First-principles data

ordered YCu2Al0.5Ga1.5 (Amm2, orthorhombic) was studied in DFT (PBEsol), where its average distance from Al to its 5 nearest neighbors equals 2.429 angstrom.
AlGaGe2O7 (Cc, monoclinic) was studied in r2SCAN meta-GGA, where its average distance from Al to its 5 nearest neighbors equals 1.843 angstrom and its average distance from Ga to its 5 nearest neighbors equals 1.923 angstrom.